DFT results

SiC (silicon carbide) (space group P63mc, hexagonal), interstitial F at the Si core of the basal 90° Shockley partial, 4H polytype, Burgers vector 1/3⟨1-100⟩, line along ⟨11-20⟩, glide plane (0001), core structure: glide set, with the double-period reconstruction, one defect per 12.3 Å of line by DFT-r2SCAN (remark: this method missed its lab check in Si) -> defect–dislocation binding energy at EF = EV + 0.48 eV, positive for attraction 4.16 eV, defect–dislocation binding energy at EF = EV + 2.4 eV, positive for attraction 1.83 eV
Si (silicon) (space group Fd-3m, cubic), interstitial Na at the Frank partial of interstitial type, Burgers vector 1/3⟨111⟩, line along ⟨110⟩, fault plane (111), core structure: 5/7 ring, with every atom fourfold, one defect per 15.4 Å of line by HSE06 on r²SCAN geometries (remark: the same calculation in r2SCAN missed its lab check) -> Eb to the dislocation (q = +1, Eb > 0 attractive) 1.09 eV